Calculations on the band of the bend of OH bonded to Si (mixed with the motion of the slab's own bonds; Si-O stretch of OH bonded to Si; 8 modes per cell) on α-cristobalite SiO2(101) surface with 4.9 single silanol groups per nm² (1.6 nm² cell) with rev-vdW-DF2 (remark: such values missed their lab check in r2SCAN+rVV10) yield a harmonic wavenumber (intensity-weighted mean) of 938 cm-1.